Simulation summary

Formula	System	Method	Remark	Alloy formation energy referenced to the corresponding ZrTiSe<sub>4</sub> and ZrTiTe<sub>4</sub> sheets [meV atom⁻¹]
Se5 Te3 Ti2 Zr2	sheet	revPBE	doubtful: it includes the strain energy of another functional's geometry	4.388
Se3 Te1 Ti1 Zr1	sheet	DFT (LDA)	doubtful: it includes the strain energy of another functional's geometry	-9.524
Se7 Te1 Ti2 Zr2	sheet	DFT (LDA)	-	-4.325